DFT results

[WC] Ca6Ni3Pd2Rh (Immm) (remark: doubtful: it includes the strain energy of another functional's geometry): mixing energy relative to Ca2NiPd and Ca2NiRh in the Fm-3m structure = 2.988 meV per atom